formula, symmetry, system, method, remark, result
Li2BeSe2, P-4m2, -, r2SCAN+rVV10, -, net magnetic moment μ 0.00 Bohr magnetons per atom
CsCl-type ThBi, -, -, PBEsol with the coupling to phonons, -, Sommerfeld constant γ 10.80 mJ/(mol K²)
TlAgSe, Cmce, -, r2SCAN+rVV10, -, total (electronic + ionic) dielectric constant 32.5
YCu2Si2, I4/mmm, pair: Cu Si, "PET-MAD scaled to r2SCAN, in a cluster expansion on structures that the potential relaxed and DFT didn't", or higher, "T for full site disorder (MLIP-based CE, DFT-scaled) 4000 K"